| Compound | Method | Work of interfacial separation per unit area [J/m²] | Adhesion work (no more than twice the surface energy of the metal) [J/m²] | Contact angle [degrees] | Interfacial distance [Å] |
|---|---|---|---|---|---|
| interface between Pt3Sn(111) and ReB2(10−10) | r²SCAN+rVV10 | 4.12 | 3.42 | 0 | 1.98 |